At the r2SCAN+rVV10 level, the polar Pca2₁ phase of HfO<sub>2</sub> with 3.12 cat.% Ni and compensating vacancies on 1.56% of O sites (stress-free, one quasi-random Hf31NiO63 cell, uniform polarization reversal with oxygen crossing the cation planes, through Pbcm) shows a mean anion displacement relative to the cations of 0.704 Å and an effective charge per anion over the polarization reversal path of -2.02 e.

According to r2SCAN+rVV10, ZrO<sub>2</sub> (Pca2₁) doped with Sn at 6.25% of the cation sublattice (stress-free, one quasi-random Zr30Sn2O64 cell, uniform polarization reversal with oxygen crossing the cation planes, through Pbcm) has a mean anion displacement relative to the cations of 0.712 Å and an effective charge per anion over the polarization reversal path of -2.03 e.

At the r2SCAN+rVV10 level, Pca21-phase ZrO<sub>2</sub> doped with 3.12% Gd and 3.12% Ga (cation-site basis) and containing 1.56% compensating O vacancies (O-site basis) (stress-free, one quasi-random Zr30GdGaO63 cell, uniform polarization reversal with the polar and spacer layers swapping roles) shows a mean anion displacement relative to the cations of 0.516 Å and an effective charge per anion over the polarization reversal path of -1.98 e.

At the r2SCAN+rVV10 level, polar orthorhombic (Pca21) Hf0.5Zr0.5O2 with Sc on 6.25% of the cation sites and Ta on 6.25% of the cation sites (stress-free, one quasi-random Hf14Zr14Sc2Ta2O64 cell, uniform polarization reversal with oxygen crossing the cation planes, through Pbcm) shows a mean anion displacement relative to the cations of 0.692 Å and an effective charge per anion over the polarization reversal path of -2.03 e.